Calculations on Cu(cyclo[CCH2CH2CHCHCH2CH2CH]) adsorbed on Al/Cu-terminated θ-CuAl2(101) with rev-vdW-DF2 yield a shortest bond from adsorbate Cu to surface Al of 2.52 Å, a shortest bond from adsorbate Cu to surface Cu of 2.57 Å, a shortest bond from adsorbate C to surface Al of 2.02 Å, a longest Cu-C bond length within the adsorbate of 2.29 Å and a longest C-C bond length within the adsorbate of 1.55 Å.